Simulation summary

Within DSH, neutral V_F in MoNa3O3F3 in R3 (30-site supercell) is found to have a calculated gap between filled and empty levels of 4.158 eV and a net spin moment of the cell of 1 μB.
Within SCAN+rVV10, the (010) surface of Na2CrF4 in P21/c (18.7 Å film) (remark: doubtful: it includes the strain energy of another functional's geometry) is found to have a surface energy of 0.53 J/m2.
Within HSE06, Se_P in YLaP2 in R-3m (Se doping level: 25%) is found to have a density of states within about 0.4 eV of the Fermi level of 0.208 states/eV per atom.
A (110)-oriented surface of AlPtCoIr in P4mm (7.8-Å-thick slab) was studied in PBEsol, where its density of states within about 0.2 eV of the Fermi level equals 0.965 states/eV per atom, its spin polarisation near the Fermi level equals -45.40 % and its largest spin moment on one atom equals 1.985 μB.